Calculated properties

pyrochlore Ru2Tm2O7; PBEsol+U; electronic permittivity 7.14; ionic permittivity 12.9; refractive index 2.67; birefringence 0.000; reflectance below the gap 0.207; electronic polarisability 20.2 Å³ per formula unit
clinocervantite (antimony dioxide); hybrid DFT (HSE06); electronic permittivity 4.58; refractive index 2.14; birefringence 0.154; reflectance below the gap 0.132; electronic polarisability 5.02 Å³ per formula unit [experiment: SbO2 (cervantite, Pna21): refractive index 2 (at 589 nm, single value listed)]
bismuth disulfide (BiS2) in P21; r2SCAN and r2SCAN+rVV10; electronic permittivity 12.1; ionic permittivity 37.8; refractive index 3.47; birefringence 0.239; reflectance below the gap 0.306; electronic polarisability 13.5 Å³ per formula unit
tantalum(IV) chloride (TaCl4) in C2/m; r2SCAN and r2SCAN+rVV10; electronic permittivity 4.05; ionic permittivity 2.38; refractive index 2.01; birefringence 0.478; reflectance below the gap 0.113; electronic polarisability 14.6 Å³ per formula unit